DFT (PBEsol) run on CsLaTe2 (R-3m), (11-20) surface, 9.4 Å film finished: ionisation energy = 4.3 eV
HISS run on monoclinic SnCsSb (C2/m, monoclinic), (010) slab, 8.9 Å thin film finished: ionisation energy = 3.8 eV
DFT (LDA) run on Pb6Se5Te (C2/m), (010) surface, 19.6 Å film finished: ionisation energy = 4.7 eV
r²SCAN+D4 run on wurtzite cadmium selenide, (101̄0) slab, 3.7 Å thin film finished: ionisation energy = 5.8 eV [observed: CdSe (wurtzite, P63mc): ionisation energy = 6.62 eV (photothreshold)]
DFT (r2SCAN) run on MgSnCoF6 (P312), (11-20) surface, 8.0 Å film finished: ionisation energy = 5.7 eV
r²SCAN+D3(BJ) run on HfTiSSe3 (Pm), sheet, 2 layers finished: ionisation energy = 5.7 eV
DFT (PBEsol) run on NiTiGe, thin (110)-oriented layer, film thickness ~8 Å, plane indexed on the ordered lattice, Si replacing the outermost Ge atoms finished: ionisation energy = 4.1 eV
revTPSS run on NaO4I (C2/c), (001) surface, 11.7 Å film finished: ionisation energy = 8.3 eV
HISS run on orthorhombic PbClBr (Pnma, orthorhombic), (110) slab, 7.8 Å thin film finished: ionisation energy = 7.7 eV
r²SCAN+rVV10 run on tetragonal Al₃AsSb₂ (I4̄m2, tetragonal), (100) slab, 6.4 Å thin film finished: ionisation energy = 5.1 eV
HSE12 run on Cd2ZnSe3 (Imm2), (010) surface, 6.3 Å film finished: ionisation energy = 6.2 eV
DFT (LDA) run on orthorhombic Li₅NBr₂ (Immm, orthorhombic), (010) slab, 14.9 Å thin film finished: ionisation energy = 3.3 eV